First-principles data

Within DFT (r2SCAN), HfTiNbN3 [P-3m1] (uniaxial strain ε = -1.5% along [0001]) is found to have a cell parameter a of 3.129 Å, a lattice parameter c of 14.96 Å, a ρ of 9.458 g/cm^3, an average nearest-neighbour interatomic distance of 2.176 Å, a min. N–1NN distance of 2.111 Å and a maximum first-shell N–neighbour separation r_max of 2.230 Å.
Mg3Fe2Ga7 [C2/c] was studied in DFT (PBE), where its cell parameter a equals 9.120 Å, its unit-cell parameter b equals 9.419 Å, its lattice parameter c equals 9.550 Å and its β (conventional cell) equals 92.60 deg.
Within DFT (PBEsol), cubic potassium metaaluminate is found to have a cell parameter a of 8.042 Å, a ρ of 2.505 g/cm^3 and an average nearest-neighbour interatomic distance of 2.139 Å. In experiments on it, a = 7.69 Å (cubic, high-cristobalite related).
Within PBE+D3(BJ), WMoSSe3 [P3m1] ((0001)-plane biaxial strain: -1%) is found to have a cell parameter a of 3.213 Å, a lattice parameter c of 12.65 Å, a ρ of 8.058 g/cm^3, an average nearest-neighbour interatomic distance of 2.484 Å, a min. Se–1NN distance of 2.515 Å and a maximum first-shell Se–neighbour separation r_max of 2.532 Å.
Within DFT (PBE), Pt5PdGe2Si [Pm] is found to have a cell parameter a of 6.625 Å, a unit-cell parameter b of 3.575 Å, a lattice parameter c of 6.675 Å, a ρ of 14.96 g/cm^3, an average nearest-neighbour interatomic distance of 2.487 Å and a β (conventional cell) of 118.2 deg.
Within DFT (PBE), CdC6 [P6/mmm] (at 3 GPa) is found to have a cell parameter a of 4.253 Å, a lattice parameter c of 6.405 Å, a ρ of 3.053 g/cm^3, an average nearest-neighbour interatomic distance of 1.714 Å, a min. C–1NN distance of 1.416 Å and a maximum first-shell C–neighbour separation r_max of 1.420 Å.
Within DFT (PBE), AgInAu2Sn [P3m1] (2 GPa) is found to have a cell parameter a of 4.589 Å, a lattice parameter c of 6.015 Å, a ρ of 11.13 g/cm^3, an average nearest-neighbour interatomic distance of 2.785 Å, a min. Au–1NN distance of 2.753 Å and a maximum first-shell Au–neighbour separation r_max of 3.416 Å.
Within DFT (PBEsol), WGeSi [Cm] is found to have a cell parameter a of 12.21 Å, a unit-cell parameter b of 4.609 Å, a lattice parameter c of 4.617 Å, a ρ of 11.12 g/cm^3, an average nearest-neighbour interatomic distance of 2.617 Å and a β (conventional cell) of 101.0 deg.
Within DFT-LDA, BaSrRu2O6 [Imm2] (-2% biaxial strain in the (001) plane) is found to have a cell parameter a of 5.398 Å, a unit-cell parameter b of 7.627 Å, a lattice parameter c of 5.649 Å, a ρ of 7.470 g/cm^3, an average nearest-neighbour interatomic distance of 2.062 Å and a min. Ru–1NN distance of 1.917 Å.
CoCuSi4 [R-3m] (2 GPa) was studied in DFT (PBEsol), where its cell parameter a equals 3.838 Å, its lattice parameter c equals 18.73 Å, its ρ equals 4.896 g/cm^3, its average nearest-neighbour interatomic distance equals 2.303 Å, its min. Co–1NN distance equals 2.266 Å and its maximum first-shell Co–neighbour separation r_max equals 2.321 Å.
RuMnO4 [Pmmm] ((001)-plane biaxial strain: -1%) was studied in DFT (PBEsol), where its cell parameter a equals 2.945 Å, its unit-cell parameter b equals 6.200 Å, its lattice parameter c equals 6.312 Å, its ρ equals 6.340 g/cm^3, its average nearest-neighbour interatomic distance equals 1.890 Å and its min. Ru–1NN distance equals 1.902 Å.
Si4C3Ge [P3m1] was studied in rev-vdW-DF2, where its cell parameter a equals 3.046 Å, its lattice parameter c equals 13.33 Å, its ρ equals 3.427 g/cm^3 and its average nearest-neighbour interatomic distance equals 1.956 Å.
In3AlSb4 [R3m] was studied in DFT (PBEsol), where its cell parameter a equals 4.551 Å, its lattice parameter c equals 89.03 Å, its ρ equals 5.356 g/cm^3, its average nearest-neighbour interatomic distance equals 2.761 Å, its min. Sb–1NN distance equals 2.668 Å and its maximum first-shell Sb–neighbour separation r_max equals 2.830 Å.
Within DFT (PBE), Hf2ZrCN2 [Imm2] is found to have a cell parameter a of 3.250 Å, a unit-cell parameter b of 4.586 Å, a lattice parameter c of 9.769 Å, a ρ of 11.14 g/cm^3 and an average nearest-neighbour interatomic distance of 2.273 Å.
Sc2InN3 [I4/mmm] ((001)-plane biaxial strain: -0.5%) was studied in DFT (PBE), where its cell parameter a equals 3.220 Å, its lattice parameter c equals 13.89 Å, its ρ equals 5.692 g/cm^3, its average nearest-neighbour interatomic distance equals 2.238 Å, its min. In–1NN distance equals 2.277 Å and its maximum first-shell In–neighbour separation r_max equals 2.387 Å.
GeSi4 [R-3m] was studied in DFT (PBEsol), where its cell parameter a equals 3.872 Å, its lattice parameter c equals 47.39 Å, its ρ equals 2.994 g/cm^3 and its average nearest-neighbour interatomic distance equals 2.359 Å.